Computed values

compound & symmetry & functional & remark & net magnetic moment [μB/atom] \\
\hline
Cu7Si2 (copper silicide) & P-3m1 & DFT (r2SCAN) & - & 0.00 \\
Sc3GaN4 & Pm-3m & r2SCAN+rVV10 & - & 0.00 \\
Ba2Sc2O5 (barium scandium oxide) & Ima2 & DFT (r2SCAN) & - & 0.00 \\
Be2Ge2AsP3 & C2 & DFT (r2SCAN) & - & 0.00 \\
Ag2CdSnTeSe3 & Cm & r2SCAN+rVV10 & - & 0.00 \\
HfTi15N16 (hafnium titanium nitride) & Im-3m & DFT (r2SCAN) & - & 0.00 \\
CaV3O6 (calcium vanadium oxide) & Immm & DFT (r2SCAN) & - & 0.20 \\
intermetallic NaAu4Ga2 & P21/c & DFT (r2SCAN) & - & 0.00 \\
intermetallic LiSc3Pt4 & P4/mmm & r2SCAN+rVV10 & - & 0.00 \\
SrAl2Sb2O7 & R32 & DFT (r2SCAN) & - & 0.00 \\
Mn3V2Si3O12 & Ia-3d & r2SCAN+U & the magnetic order is undecided & 0.95 \\
Sr3P4 (strontium phosphide) & Fdd2 & DFT (r2SCAN) & - & 0.00 \\
intermetallic CrGa2 & P4/mmm & DFT (r2SCAN) & - & 0.00 \\
KAuO (potassium gold oxide) & I4/mmm & r2SCAN+U & - & 0.00 \\
AgPdF4 (silver palladium fluoride) & C2/m & DFT (r2SCAN) & - & 0.00 \\
Bi15ScO24 & P1 & r2SCANh & - & 0.00 \\
Ca3PbTi8F40 (calcium lead titanium fluoride) & Cm & PBE0 & - & 0.00 \\
La36NbW5O72 (lanthanum niobium tungsten oxide) & P-1 & DFT (r2SCAN) & the magnetic order is undecided & 0.01 \\
Ni7MnS16 & R-3 & DFT (r2SCAN) & the magnetic order is undecided & 0.04 \\
SrCa2P2 (strontium calcium phosphide) & P-3m1 & DFT (r2SCAN) & - & 0.00 \\
Sc2SiTe & R-3m & DFT (PBEsol) & - & 0.00 \\
CaNi4B & P6/mmm & DFT (PBEsol) & - & 0.00 \\
CuHg8Cd3Te12 & P1 & r2SCAN+rVV10 & - & 0.00 \\
intermetallic La2Zn5Sn & Cmcm & DFT (r2SCAN) & - & 0.00 \\